Simulation summary

Within r2SCAN, CuHf (P4/nmm, tetragonal) is found to have a mass density of 12.05 g/cm^3, a mean NN distance of 2.689 Å, an a of 3.257 Å, a lattice parameter c of 6.289 Å and an average distance between Cu and its 14 nearest neighbours of 2.917 Å. Within r2SCAN, InAu4La (F-43m, cubic) is found to have a mass density of 13.57 g/cm^3, a mean NN distance of 2.979 Å, an a of 7.988 Å and an average distance between In and its 16 nearest neighbours of 3.348 Å.